Computed values

| formula | case | theory | remark | result |
|---|---|---|---|---|
| N on O's site with added H near the interface of amorphous Al2O3 on amorphous InGaZnO4 | 6.6 Å into the amorphous InGaZnO4 from interface 2 | r²SCAN | one site in one model; one charge is only metastable; the glass itself may hold the carrier; the passivant doesn't stay bonded at the defect; includes a wider rearrangement of the stack; an unsure charge correction; its depth differs with its charge; the same calculation in HSE06 missed its lab check | (+6/+5) charge transition level above the a-InGaZnO$_{4}$ VBM 2.35 eV; (+3/+2) charge transition level above the a-InGaZnO$_{4}$ VBM -0.09 eV |
| O vacancy whose neighbors include 2 N in place of 2 O, near the interface of a-SiO$_{2}$ on a-InGaZnO$_{4}$ | in the amorphous InGaZnO$_{4}$, 1.3 Å away from interface 1 | HSE | one site in one model; one charge is only metastable; the glass itself may hold the carrier; includes a wider rearrangement of the stack; this method missed its lab check | (0/-2) charge transition level above the a-InGaZnO$_{4}$ VBM 3.46 eV |
| oxygen interstitial near the heterointerface of an amorphous HfO$_{2}$ film on amorphous InGaZnO$_{4}$ | in a-HfO$_{2}$, 3.8 Å from interface 1, bonded to 3 Hf when q = +2 and to 1 Ga + 2 Hf + 1 In when q = -2 | HISS | one site in one model; a metastable level in HSE06; the defect moves or rebonds away from this site; the same calculation in HSE06 missed its lab check | (+1/0) charge transition level above the a-InGaZnO$_{4}$ VBM 1.83 eV |